DFT results

Sn₅GeAs₆ (Cm, No. 8) was studied in r2SCAN+rVV10 (remark: doubtful: it includes the strain energy of another functional's geometry), where its E_form equals -0.1 eV/atom.